Calculated properties

Crystal  Space group  Case  Method  Remark  Result
NiAs-type scandium monotelluride  -  Pb incorporated on the Sc sublattice, 1 out of 24  PET-OMAD-S (machine-learned potential)  -  substitution energy 2.64 eV
intermetallic Mg$_{3}$Ir$_{2}$Cu  No. 65  -  DFT-PBEsol  -  enthalpy of formation -0.22 eV atom⁻¹
PtNi3CuAl3  P4mm  Pd substituting for Pt, 1 in 4  DFT-r2SCAN  -  DOS within ~0.4 eV of E$_{F}$ 0.410 states/eV per atom
NaMoTl$_{2}$F$_{6}$ (sodium molybdenum thallium fluoride)  No. 225  Ge incorporated on the Tl sublattice, 1 out of 8  DFT-PBEsol  doubtful: the cells may differ in a second way, such as a distortion that only some of them made, so their differences needn't come from the stated change  average nearest-neighbor distance at the 12-coordinate dopant site 2.908 Å
CoPt2  I4/mmm  (110) surface, 7.6 Å film  DFT-PBEsol  -  magnetization M 0.88 μ_B/atom
intermetallic MgMoPt$_{6}$  No. 123  neutral Mg antisite on the Pt site (next to 4 Mo and 8 Pt), periodic cell with 32 atoms  HSE12s  -  DOS within ~0.4 eV of E$_{F}$ 0.410 states/eV per atom
TiS (titanium(II) sulfide)  No. 194  (11$\bar{2}$0) surface plane, 14.4-Å-thick slab  optB86b-vdW  -  DOS within ~0.2 eV of E$_{F}$ 0.795 states/eV per atom
Hg$_{3}$Zn$_{2}$Te$_{5}$ (mercury zinc telluride)  No. 5  (100) surface plane, 5.0-Å-thick slab  DFT-HSE06  -  electron affinity 3.02 eV